PbBa4At4, (001)-oriented slab, ~11 Å thick, indexed on the ordered crystal's axes, outermost At replaced by Cl
functional: HSE
theoretical smallest direct gap: 0.984 eV

GaRbF3 (No. 2)
functional: PBEsol+D3
theoretical smallest direct gap: 5.117 eV